Computed values

a free-standing (112) film of 8 cation layers cut from tetragonal (P42/nmc) HfO2, indexed on a 3.6 × 3.6 × 5.2 Å cell, bare / r²SCAN+rVV10 (remark: not checked against measurements) / parent-crystal ΔE vs. bulk monoclinic (P21/c): 127.8 meV per cation